r2SCAN+rVV10 run on amorphous SiO2 surface with a coverage of 4.1 OH/nm², etch step (*O)3SiCl + HCl(g) + H2O(g) → (*O)2SiCl2 + *OH + H2O(g) (HCl breaking the Si-O back bond, with H2O as the proton's relay), Si site with initial Si-O bond lengths of 1.60, 1.62 and 1.64 Å and Si-Cl of 2.04 Å, cleavage of the 1.64 Å bond, 1.45 nm² surface cell (remark: one patch of a glass that a learned potential made; one site of one small amorphous model; the reference surface relaxed to a lower form; the surface is metastable, as it has a lower form) finished: slab HOMO energy vs. vacuum before the reaction step = -8.24 eV, lowest unoccupied level of the slab relative to the vacuum level before reaction = -2.04 eV, change in the slab's outward dipole per simulation cell on going from the unreacted surface to the saddle point = -0.39 e Å
r2SCAN+rVV10 run on β-Si3N4(0001) surface with NH2 and NH densities of 6.0 and 6.0 per nm², after 2.7 HCl per nm² were adsorbed, 1.50 nm^2 surface supercell finished: HOMO level of the slab relative to vacuum = -5.53 eV, lowest empty electronic level of the slab, measured from vacuum = -0.86 eV